Calculated properties

We ran GGA-PBEsol on Ti3CoPt2GeSi2 in Amm2 and found that its alloy formation enthalpy from the P31m parent compounds Ti₃Co₃GeSi₂ and Ti₃Pt₃GeSi₂ is -1.467 meV per atom.